Calculated properties

According to r2SCAN meta-GGA, Zr6FeAg2 [P-62m] has a partial DOS of Zr 4d states at E_F per eV and Zr atom of 1.05, a partial DOS of Fe 3d states at E_F per eV and Fe atom of 0.69 and a partial DOS of Ag 4d states at E_F per eV and Ag atom of 0.097.

At the r2SCAN meta-GGA level, LaPdPt2Ga2 [P-3m1] shows a partial DOS of La 5d states at E_F per eV and La atom of 0.46, a partial DOS of La 4f states at E_F per eV and La atom of 0.068, a partial DOS of Pd 4d states at E_F per eV and Pd atom of 0.18, a partial DOS of Pt 5d states at E_F per eV and Pt atom of 0.16, a partial DOS of Ga 4s states at E_F per eV and Ga atom of 0.047 and a partial DOS of Ga 4p states at E_F per eV and Ga atom of 0.40.